Sn3TeSe5, sheet; PBE (remark: doubtful: the cell and its end members may not have kept one structure); energy of mixing from SnTe2 and SnSe2 as such sheets: 6.118 meV/atom